Computed values

When Ba2CaSeO6 (No. 225) is calculated with HISS+SOC, the calculated minimum direct band gap is 5.436 eV.
When a (110)-oriented MnSn4Te5 surface (No. 79) (20.7 Å thick film) is calculated with hybrid DFT (HSE06) (remark: not the ground state), the magnetic moment per atom is 0.50 μ_B/atom.